[r2SCAN] FrK2As [#225], (110)-oriented surface, 5.9 Å thick: computed energy gap = 0.16 eV
[HSE06] YbIr [#221], (110)-oriented surface, 9.3 Å thick: computed energy gap = 0.00 eV